Task: estimate the r2SCAN+U shifted to the HSE06 gap result for VSrF<sub>6</sub> [P-1].
Answer: RI (long-wavelength limit) 1.61, high-frequency dielectric constant 2.60, refractive index at 589 nm 1.63, long-wavelength birefringence 0.061, refractive-index anisotropy at 589 nm 0.065 and Abbe number 42

Q: What does r²SCAN give for Al<sub>5</sub>PtZr [P4/mmm]?
A: The optical dielectric constant (real part, 633 nm) is 0.68 and the imaginary dielectric function ε<sub>2</sub>(633 nm) is 18.